We ran r²SCAN on Hf4PtPd [P4/mmm] (+2.4% uniaxial strain along [001], other dimensions held) (remark: without LO-TO splitting) and found that its maximum zone-center phonon frequency (no LO-TO splitting) is 170 cm⁻¹.